First-principles data

In-Ga-Zn oxide (amorphous, 1:3:2 metal atomic ratio), Zn atom (bonded to 4 O; 2.66 Å from the defect) at interstitial H (charge +1; as a hydroxyl; nearest metals Ga at 2.3 Å, Zn at 2.7 Å, In at 2.7 Å, Ga at 2.9 Å and In at 2.9 Å)
functional: HSE06 on r²SCAN geometries
remark: such values missed their lab check; a learned potential made the glass
nuclear quadrupole coupling constant C_Q of ⁶⁷Zn: -21.1 MHz